La on Hf's site in HfO2 (Pca21) (charge +1, spin 1, about C1 symmetry, nucleus: O with 3 Hf at 2.13 to 2.24 Å and 1 O at 2.29 Å, with the most spin) was studied in HSE06 (remark: a lower, rearranged state exists; the defect's images may have set the spin's place; the electron may be partly the host's own), where its isotropic ¹⁷O hyperfine coupling a equals -28.3 MHz, its axial ¹⁷O hyperfine coupling b (A∥ = a + 2b) equals -46.0 MHz, its quadrupole coupling eQVzz/h of ¹⁷O equals -8.97 MHz, its field-gradient asymmetry η equals 0.07, its net spin on the atom (in its Voronoi cell) equals 0.579 electrons and its net s spin on the atom (in its PAW sphere) equals 0.011 electrons.

An ordered monolayer of the carboxylic acid C12H22O2 (R-COOH → RCOO* + ½ H2, R = undec-10-enyl) on bare Ir(111) substrate (5.24 molecules per nm², 1 per cell) was studied in rev-vdW-DF2 (remark: not checked against measurements; a thicker slab probably binds a little more strongly), where its reaction energy per molecule (from the uncoated surface and the gas, negative if favourable) equals -1.54 eV and its reaction energy per area (from the uncoated surface and the gas, negative if favourable) equals -8.1 eV/nm².

Within DLPNO-CCSD(T)/CBS//B3LYP-D4 plus ωB97M-V/SMD solvation, the aqueous cleavage of the Si-F bond of Si(SiH3)3-F (a cluster model of silicon after a halogen's etch) by water (2 further explicit waters, in pure water, associative path) (remark: this method missed its lab check) is found to have a Gibbs energy barrier at 25 °C (largest rise from the reactants or any minimum reached first) of 100.1 kJ/mol and a log10 of the Eyring rate per bond in s⁻¹ (25 °C, in pure water) of -4.8.

Within HSE06-D3(BJ)//r2SCAN+rVV10, a neutral Al atom on Ge's site in H-covered Ge(001)-2×1 (1.28 nm² cell) (remark: r2SCAN+rVV10 missed its lab check) is found to have a segregation energy from the ninth atomic layer to the sixth atomic layer (negative if favourable) of 0.01 eV and a segregation energy from the ninth atomic layer to the top atomic layer, with that site's H gone to the gas as ½ H2 (negative if favourable) of 0.09 eV.

Within PBEsol, the band of the O-H stretch of weakly hydrogen-bonded OH bonded to Si (the higher in wavenumber of 2 such; 3 modes per cell) at the reacting site before the step O-H* + HfBr4 → O-HfBr3* + HBr on α-cristobalite SiO2(101) with 4.9 single silanols per nm² (1.6 nm² cell) is found to have a mean length of the stretching bonds of 0.979 Å.

GaP (space group F-43m) doped with 7.7×10²⁰ cm⁻³ Sc occupying 3.12% of the Ga sublattice (periodic array of neutral dopants, at the undoped r2SCAN lattice, no spin-orbit coupling) was studied in HSE06 on r2SCAN geometries (remark: not checked against measurements), where its mean energy of the lowest Sc d level in the conduction band (above the valence band edge) equals 2.47 eV, its bottom of the lowest Sc d level in the conduction band (above the valence band edge) equals 2.47 eV, its top of the lowest Sc d level in the conduction band (above the valence band edge) equals 2.47 eV, its filling of the lowest Sc d level in the conduction band equals 0.0 % and its share on Sc of the lowest Sc d level in the conduction band equals 32 %.

Within r2SCAN on HSE06 geometries, the In-vacancy pair (In_Ga–V_O) in monoclinic Ga₂O₃ (charge +1, spin 1/2, on the Ga site with 4 O at a mean 1.84 Å and the O site with 3 Ga at a mean 1.91 Å, about Cs symmetry, nucleus: Ga with 5 O at 1.90 to 2.03 Å, 3.31 Å from the atom with the most spin, mean of 2 alike) (remark: this charge is never the stable one; the isotropic part lacks core polarization; in a test radical the isotropic part was over 25% off the all-electron value) is found to have an isotropic ⁶⁹Ga hyperfine coupling a of 56.2 MHz and an axial ⁶⁹Ga hyperfine coupling b (A∥ = a + 2b) of 7.70 MHz.

a Ge dangling bond (backed by two Si and one Ge) near the interface of SiO2 on relaxed Si0.5Ge0.5(001) (0.5 Å into the Si0.5Ge0.5 from interface 2, total charge 0, reaction: Ge-H + HF → Ge-F + H2) was studied in RPBE (remark: one path at one site in one model; the products have a lower arrangement; not checked against measurements), where its reverse barrier equals 0.90 eV and its reaction energy (final less initial state) equals 0.34 eV.

The band of the symmetric Si-H stretch of SiH3 bonded to Si (one mode per cell) at the reacting site after the step SiH3CH3(g) → SiH3* + CH3* (at the two atoms of one dimer (bare Si and bare Si)) on (2×1) Si(001) with H termination everywhere else (2.4 nm² cell) was studied in rev-vdW-DF2 (remark: not checked against measurements; the product may have lower forms), where its infrared intensity (per cell, field normal to the surface) equals 28 km/mol.

Within RPBE on r2SCAN geometries, interstitial Re (Reᵢ) diffusion in tantalum nitride TaN (P6̄2m, No. 189) (remark: not checked against measurements) is found to have a migration barrier (along [001]) of 2.31 eV and a migration barrier (in all three dimensions) of 2.88 eV.

Within ωB97M-V/C-PCM//B3LYP-D4, the aqueous cleavage of the Al-O bond of Al(OH)2(H2O)-OSi(OH)3 (a cluster model of a silicate of Al) by HBr (3 further explicit waters, etchant at 1 mol/L, its parts already together, a path on which the metal first binds the new group) (remark: this method missed its lab check; the change with temperature is unreliable; the metal has fewer neighbors than in many solids, so may react far more easily than its film; the metal may hold too few waters; ωB97M-V's barriers on metals are below measured ones; forms with a further bridge, which can be much lower, were left out) is found to have a log10 of the Eyring rate per bond in s⁻¹ (80 °C, 1 mol/L of preassociated etchant) of 2.4.

Within r2SCAN, V diffusion along the Σ7 (21-30)[0001] symmetric tilt grain boundary in hcp Ru (remark: this method missed its lab check) is found to have a migration barrier of the pair of substitutional V and a vacancy on Ru sites (along [0001]) of 1.45 eV, a migration barrier of the pair of substitutional V and a vacancy on Ru sites (along [4-510]) of 2.30 eV and a migration barrier of the V interstitial or interstitialcy (along [0001]) of 0.96 eV.